CuCNO [R3m] / PBE+D3 (remark: doubtful) / hole mass (harmonic mean over directions): 2.043 m_e
alpha-LiAlO2 [R-3m], +1.5% biaxial strain in the (0001) plane, other dimensions held / PBE / hole mass (harmonic mean over directions): 1.779 m_e
In4MgO8Zn [#216] / PBE (remark: doubtful) / hole mass (harmonic mean over directions): 1.671 m_e
chalcopyrite zinc germanium arsenide / r2SCAN / hole mass (harmonic mean over directions): 0.098 m_e [experiment: hole mass 0.4 m_e (chalcopyrite)]